In experiments on NbC (Fm-3m), the zone-centre TO phonon is 567 cm⁻¹ (zone-centre optical mode, TO and LO not distinguished). Calculations on rock-salt NbC [Fm-3m, no. 225] with r2SCAN (remark: without LO-TO splitting) yield a highest zone-center phonon of 511 cm-1.
Calculations on Cd2ZnTe3 [Imm2] with r2SCAN yield a volume of 33 Å³/atom.